| crystal | case | functional | remark | distance from the attacked Si to the leaving H [Å] | distance from the attacked Si to the molecule's Br [Å] | distance from the molecule's Br to the transferred H [Å] | distance from the leaving H to the transferred H [Å] |
|---|---|---|---|---|---|---|---|
| hydrogenated amorphous silicon carbide (a-SiC:H, 42 at.% H, Si40C44H60 cell) | reaction Si-H + HBr → Si-Br + H2 of one molecule with one Si-H bond, at one 1.48 Å bond picked as typical, with the attacked Si bonded to 1 H and 3 C, and the leaving H to 1 Si, with the molecule beside it, before it reacts | r2SCAN+rVV10 | the glass is a bond-switching model | 1.48 | 4.06 | 1.52 | 3.84 |